DFT results

Task: estimate the harmonic transition-state theory on optB88-vdW//rev-vdW-DF2 result for *Mo(PF) → *Mo + *PF on Mo(110) (remark: the same calculation in rev-vdW-DF2 missed its lab check on barriers).
Answer: log10(kf/s⁻¹) at 200 °C 5.1, log10(kf/s⁻¹) at 300 °C 6.4, log10(kf/s⁻¹) at 400 °C 7.3 and log10 of the backward rate constant in site⁻¹ s⁻¹ at 300 °C and unit coverages 6.2

Task: estimate the harmonic transition-state theory on RPBE//rev-vdW-DF2 result for the surface reaction AlH(CH3)F_ads → AlHF_ads + CH3_ads at the Al/Ir-terminated (110) surface of IrAl (remark: a bond is so stretched that an adsorbate may be little more than its pieces).
Answer: log10(kf/s⁻¹) at 200 °C 1.3, log10(kf/s⁻¹) at 300 °C 3.2, log10(kf/s⁻¹) at 400 °C 4.6 and log10 of the backward rate constant in site⁻¹ s⁻¹ at 300 °C and unit coverages 4.8

Q: What does harmonic transition-state theory on rev-vdW-DF2 give for the elementary step NiCl2* + SiH3* → NiCl* + SiH3Cl* on Ni/Si-terminated NiSi(111) (remark: this method missed its lab check on barriers; a lower minimum lies just before the saddle; further bonds break past the saddle)?
A: The log10(kf/s⁻¹) at 200 °C, per site at unit coverages is 7.3, the log10(kf/s⁻¹) at 300 °C, per site at unit coverages is 8.5 and the log10(kf/s⁻¹) at 400 °C, per site at unit coverages is 9.1.

Q: What does harmonic transition-state theory on r²SCAN+rVV10//rev-vdW-DF2 give for the reaction RhCl(CO)2* → RhCl(CO)* + CO* on Rh(111) precovered with 6.0 NH per nm² (1.01 nm² cell) (remark: the same calculation in rev-vdW-DF2 missed its lab check on clean surfaces' barriers; the layer rearranges into a higher form than its reference, and a lower one may exist; the slab's lower magnetic state isn't used; may be too fast, as any rise to the separated fragments isn't counted)?
A: The log10(kf/s⁻¹) at 200 °C is 8.5, the log10(kf/s⁻¹) at 300 °C is 9.3, the log10(kf/s⁻¹) at 400 °C is 9.8 and the log10 of the reactive sticking coefficient at 300 °C, neglecting site blocking by the layer is 0.0.

Task: estimate the harmonic transition-state theory on r²SCAN+rVV10//rev-vdW-DF2 result for the reaction Al(N(CH3)2)2* → Al(N(CH3)2)* + N(CH3)2* on Al-terminated Al3Ta(110) (remark: the same calculation in rev-vdW-DF2 missed its lab check on barriers).
Answer: log10(kf/s⁻¹) at 200 °C 1.1, log10(kf/s⁻¹) at 300 °C 3.2, log10(kf/s⁻¹) at 400 °C 4.7 and log10 of the backward rate constant in site⁻¹ s⁻¹ at 300 °C and unit coverages 8.8

Q: What does harmonic transition-state theory on rev-vdW-DF2 give for CNH2* → CNH* + H* on the Si-terminated Mo3Si(110) surface (remark: this method missed its lab check on barriers)?
A: The log10(kf/s⁻¹) at 200 °C is 3.6, the log10(kf/s⁻¹) at 300 °C is 5.3, the log10(kf/s⁻¹) at 400 °C is 6.5 and the log10 of the backward rate constant in site⁻¹ s⁻¹ at 300 °C and unit coverages is 6.2.

Q: What does harmonic transition-state theory on optB88-vdW//rev-vdW-DF2 give for the decomposition of chemisorbed or physisorbed Ti(NH2)I2 to surface-bound Ti(NH)I2 and H on N/Ti-terminated TiN(100) (remark: the same calculation in rev-vdW-DF2 missed its lab check on barriers)?
A: The log10(kf/s⁻¹) at 200 °C is 3.4, the log10(kf/s⁻¹) at 300 °C is 5.0, the log10(kf/s⁻¹) at 400 °C is 6.2 and the log10 of the backward rate constant in site⁻¹ s⁻¹ at 300 °C and unit coverages is 6.2.

Task: estimate the harmonic transition-state theory on optB88-vdW//rev-vdW-DF2 result for the elementary step CHCC(CH)CHC* + * → CHCCHC* + CHC* on Ru(10-15) (remark: the same calculation in rev-vdW-DF2 missed its lab check on barriers).
Answer: log10(kf/s⁻¹) at 200 °C 9.0, log10(kf/s⁻¹) at 300 °C 9.7, log10(kf/s⁻¹) at 400 °C 10.3 and log10 of the backward rate constant in site⁻¹ s⁻¹ at 300 °C and unit coverages 1.0

Q: What does harmonic transition-state theory on optB88-vdW//rev-vdW-DF2 give for the reaction Si(CH3)3* → Si(CH3)2* + CH3* on Ni(111) (remark: the same calculation in rev-vdW-DF2 missed its lab check on barriers)?
A: The log10(kf/s⁻¹) at 200 °C is 8.1, the log10(kf/s⁻¹) at 300 °C is 8.8, the log10(kf/s⁻¹) at 400 °C is 9.2 and the log10 of the backward rate constant in site⁻¹ s⁻¹ at 300 °C and unit coverages is 7.6.

Q: What does harmonic transition-state theory on optB88-vdW//rev-vdW-DF2 give for the reaction MoO(OH)N* → MoON* + OH* on Mo/N-terminated β-Mo2N(001) (remark: the same calculation in rev-vdW-DF2 missed its lab check on barriers)?
A: The log10(kf/s⁻¹) at 200 °C is 0.9, the log10(kf/s⁻¹) at 300 °C is 2.9, the log10(kf/s⁻¹) at 400 °C is 4.3 and the log10 of the backward rate constant in site⁻¹ s⁻¹ at 300 °C and unit coverages is 9.7.

Q: What does harmonic transition-state theory on optB88-vdW//rev-vdW-DF2 give for the elementary step CH3N(CH3)CH2CHCH2* → N(CH3)2* + CH2CHCH2* on θ-CuAl2(001) with Al termination (remark: the same calculation in rev-vdW-DF2 missed its lab check on barriers)?
A: The log10(kf/s⁻¹) at 200 °C is 5.5, the log10(kf/s⁻¹) at 300 °C is 7.0, the log10(kf/s⁻¹) at 400 °C is 8.1, the log10 of the backward rate constant in site⁻¹ s⁻¹ at 300 °C and unit coverages is 0.1 and the log10 of the reactive sticking coefficient at 300 °C is 0.0.

Q: What does harmonic transition-state theory on RPBE//rev-vdW-DF2 give for ScCp2Cl* + Al(CH3)2* → ScCp2* + Al(CH3)2Cl* on the Al/Sc-terminated Al3Sc(111) surface (remark: the saddle is only one stage's, and another may be higher; DFT didn't follow the whole path)?
A: The log10(kf/s⁻¹) at 200 °C, per site at unit coverages is 4.9, the log10(kf/s⁻¹) at 300 °C, per site at unit coverages is 6.2, the log10(kf/s⁻¹) at 400 °C, per site at unit coverages is 7.1 and the log10 of the backward rate constant in site⁻¹ s⁻¹ at 300 °C and unit coverages is 10.5.

Task: estimate the harmonic transition-state theory on RPBE//rev-vdW-DF2 result for surface decomposition of CH3NH* to CH2NH* + H* on the Si termination of TiSi2(111) in the C54 phase.
Answer: log10(kf/s⁻¹) at 200 °C -1.4, log10(kf/s⁻¹) at 300 °C 1.0, log10(kf/s⁻¹) at 400 °C 2.8 and log10 of the backward rate constant in site⁻¹ s⁻¹ at 300 °C and unit coverages 5.0

Q: What does harmonic transition-state theory on optB88-vdW//rev-vdW-DF2 give for Al(N(CH3)2)Cl* → AlCl* + N(CH3)2* on the Al/Co-terminated CoAl(110) surface (remark: the same calculation in rev-vdW-DF2 missed its lab check on barriers)?
A: The log10(kf/s⁻¹) at 200 °C is 6.0, the log10(kf/s⁻¹) at 300 °C is 7.2, the log10(kf/s⁻¹) at 400 °C is 7.9 and the log10 of the backward rate constant in site⁻¹ s⁻¹ at 300 °C and unit coverages is 9.6.

Q: What does harmonic transition-state theory on RPBE//rev-vdW-DF2 give for CH3C(CH2)NH2* → CH3C(CH)NH2* + H* on the Si-terminated CoSi2(111) surface?
A: The log10(kf/s⁻¹) at 200 °C is 7.1, the log10(kf/s⁻¹) at 300 °C is 8.1, the log10(kf/s⁻¹) at 400 °C is 8.9, the log10 of the backward rate constant in site⁻¹ s⁻¹ at 300 °C and unit coverages is 7.6 and the log10 of the reactive sticking coefficient at 300 °C is -6.4.

Q: What does harmonic transition-state theory on optB88-vdW//rev-vdW-DF2 give for the decomposition of chemisorbed or physisorbed SiClN(CH3)2 to surface-bound SiN(CH3)2 and Cl on Si/Ti-terminated Ti5Si3(0001) (remark: the same calculation in rev-vdW-DF2 missed its lab check on barriers; the program warned about an electronic state)?
A: The log10(kf/s⁻¹) at 200 °C is 0.9, the log10(kf/s⁻¹) at 300 °C is 3.1, the log10(kf/s⁻¹) at 400 °C is 4.6 and the log10 of the backward rate constant in site⁻¹ s⁻¹ at 300 °C and unit coverages is -5.1.

Q: What does harmonic transition-state theory on optB88-vdW//rev-vdW-DF2 give for the reaction C2H4* + O* → CH2CH* + OH* on Pt(111) (remark: the same calculation in rev-vdW-DF2 missed its lab check on barriers)?
A: The log10(kf/s⁻¹) at 200 °C, per site at unit coverages is -1.2, the log10(kf/s⁻¹) at 300 °C, per site at unit coverages is 1.3, the log10(kf/s⁻¹) at 400 °C, per site at unit coverages is 3.0 and the log10 of the backward rate constant in site⁻¹ s⁻¹ at 300 °C and unit coverages is 2.4.

Q: What does harmonic transition-state theory on optB88-vdW//rev-vdW-DF2 give for WF3* → WF2* + F* on W(110) (remark: the same calculation in rev-vdW-DF2 missed its lab check on barriers)?
A: The log10(kf/s⁻¹) at 200 °C is 6.3, the log10(kf/s⁻¹) at 300 °C is 7.5, the log10(kf/s⁻¹) at 400 °C is 8.4 and the log10 of the backward rate constant in site⁻¹ s⁻¹ at 300 °C and unit coverages is 6.8.

Q: What does harmonic transition-state theory on RPBE//rev-vdW-DF2 give for the reaction WO2I2* → WOI2* + O* on Si-terminated tetragonal WSi2(112) (remark: the surface itself rearranges; an earlier saddle may be higher; no saddle was found on the path)?
A: The log10(kf/s⁻¹) at 200 °C is 6.4, the log10(kf/s⁻¹) at 300 °C is 7.7, the log10(kf/s⁻¹) at 400 °C is 8.6, the log10 of the backward rate constant in site⁻¹ s⁻¹ at 300 °C and unit coverages is 7.1 and the log10 of the reactive sticking coefficient at 300 °C is 0.0.

Task: estimate the harmonic transition-state theory on rev-vdW-DF2 result for the reaction CH3NH* → CH2NH* + H* on Si-terminated tetragonal MoSi2(112) (remark: this method missed its lab check on barriers).
Answer: log10(kf/s⁻¹) at 200 °C 0.0, log10(kf/s⁻¹) at 300 °C 2.0, log10(kf/s⁻¹) at 400 °C 3.5 and log10 of the backward rate constant in site⁻¹ s⁻¹ at 300 °C and unit coverages 5.0

Task: estimate the harmonic transition-state theory on optB88-vdW//rev-vdW-DF2 result for AlClI* → AlCl* + I* on the Al-terminated Al3Ti(110) surface (remark: the same calculation in rev-vdW-DF2 missed its lab check on barriers).
Answer: log10(kf/s⁻¹) at 200 °C 10.5, log10(kf/s⁻¹) at 300 °C 10.8, log10(kf/s⁻¹) at 400 °C 11.1 and log10 of the backward rate constant in site⁻¹ s⁻¹ at 300 °C and unit coverages 12.5

Task: estimate the harmonic transition-state theory on rev-vdW-DF2 result for the reaction Ir(C2H4)(CO)3* → Ir(CO)3* + C2H4* on Ir(111) (remark: this method missed its lab check on barriers; a ligand is bound by another atom than usual; an earlier saddle may be higher).
Answer: log10(kf/s⁻¹) at 200 °C 3.6, log10(kf/s⁻¹) at 300 °C 5.4 and log10(kf/s⁻¹) at 400 °C 6.7

Q: What does harmonic transition-state theory on r²SCAN+rVV10//rev-vdW-DF2 give for the reaction SiF4* → SiF3* + F* on Si-terminated NbSi2(10-12) (remark: the same calculation in rev-vdW-DF2 missed its lab check on barriers)?
A: The log10(kf/s⁻¹) at 200 °C is 4.7, the log10(kf/s⁻¹) at 300 °C is 5.9, the log10(kf/s⁻¹) at 400 °C is 6.7, the log10 of the backward rate constant in site⁻¹ s⁻¹ at 300 °C and unit coverages is 3.9 and the log10 of the reactive sticking coefficient at 300 °C is -6.9.

Q: What does harmonic transition-state theory on r²SCAN+rVV10//rev-vdW-DF2 give for the reaction Ta(CH3O)2* + H* → Ta(CH3O)* + CH3OH* on N-terminated ε-TaN(10-11) (remark: the same calculation in rev-vdW-DF2 missed its lab check on barriers; the saddle is only one stage's, and another may be higher; DFT didn't follow the whole path)?
A: The log10(kf/s⁻¹) at 200 °C, per site at unit coverages is -19.2, the log10(kf/s⁻¹) at 300 °C, per site at unit coverages is -13.3, the log10(kf/s⁻¹) at 400 °C, per site at unit coverages is -9.2 and the log10 of the backward rate constant in site⁻¹ s⁻¹ at 300 °C and unit coverages is 3.2.

Q: What does harmonic transition-state theory on RPBE//rev-vdW-DF2 give for scission of surface-bound COH into surface-bound OH and a carbon adatom on Co(0001)?
A: The log10(kf/s⁻¹) at 200 °C is -5.2, the log10(kf/s⁻¹) at 300 °C is -2.1, the log10(kf/s⁻¹) at 400 °C is 0.0 and the log10 of the backward rate constant in site⁻¹ s⁻¹ at 300 °C and unit coverages is 1.3.

Q: What does harmonic transition-state theory on r²SCAN+rVV10//rev-vdW-DF2 give for the splitting of C2H2* into 2 CH* on the silicon-terminated (210) plane of TiSi (b the shortest axis, a the longest) (remark: the same calculation in rev-vdW-DF2 missed its lab check on barriers)?
A: The log10(kf/s⁻¹) at 200 °C is -0.7, the log10(kf/s⁻¹) at 300 °C is 1.8, the log10(kf/s⁻¹) at 400 °C is 3.6, the log10 of the backward rate constant in site⁻¹ s⁻¹ at 300 °C and unit coverages is 3.7 and the log10 of the reactive sticking coefficient at 300 °C is 0.0.

Task: estimate the harmonic transition-state theory on RPBE//rev-vdW-DF2 result for the reaction CH2OH* → CH2* + OH* on Ru/Si-terminated CsCl-type RuSi(110).
Answer: log10(kf/s⁻¹) at 200 °C 9.9, log10(kf/s⁻¹) at 300 °C 10.5, log10(kf/s⁻¹) at 400 °C 10.9 and log10 of the backward rate constant in site⁻¹ s⁻¹ at 300 °C and unit coverages 5.5